a-InGaZnO4, O atom (neighbours Ga at 1.81 Å (which has 4 O), Ga at 1.86 Å (4 O), In at 2.23 Å (6 O); 2.62 Å from the defect) at an O vacancy (charge +2; the missing O was bonded to 1 In, 1 Ga and 2 Zn; nearest metals Zn at 1.9 Å, Ga at 2.1 Å, Zn at 2.5 Å, In at 3.0 Å and Ga at 3.1 Å), spectral broadening 1 eV, measured ZnO peak used as the energy calibration standard | r2SCAN with a full core hole (remark: such values missed their lab check; a learned potential made the glass) | X-ray absorption onset E_onset at the O K edge (0.25 Mb criterion) 532.34 eV | E_centroid (O K-edge XAS, 528–548 eV) 538.80 eV | location of the 1st of 3 maxima in the O K-edge absorption cross-section 534.1 eV | O K-edge absorption peak energy (2nd of 3 peaks) 537.5 eV | photon energy at the 3rd of 3 O K-edge absorption maxima 541.3 eV
amorphous InGaZnO_x (In/Ga/Zn molar ratio 4/1/1), O atom (neighbours Zn at 1.94 Å (which has 5 O), In at 2.04 Å (6 O), In at 2.05 Å (5 O); 3.16 Å from the defect) at an O vacancy (charge 0; the missing O was bonded to 3 In and 1 Zn; nearest metals In at 1.9 Å, In at 2.0 Å, In at 2.4 Å, Zn at 2.7 Å and Ga at 3.6 Å), spectral broadening 1 eV, measured ZnO peak used as the energy calibration standard | r2SCAN with half a core hole (remark: such values missed their lab check; a learned potential made the glass; it may ionize in a larger cell) | X-ray absorption onset E_onset at the O K edge (0.25 Mb criterion) 531.09 eV | E_centroid (O K-edge XAS, 528–548 eV) 538.80 eV | location of the 1st of 5 maxima in the O K-edge absorption cross-section 533.4 eV | O K-edge absorption peak energy (2nd of 5 peaks) 536.2 eV | photon energy at the 3rd of 5 O K-edge absorption maxima 539.1 eV | energy of the 4th of 5 peaks in the oxygen K-edge X-ray absorption spectrum 540.9 eV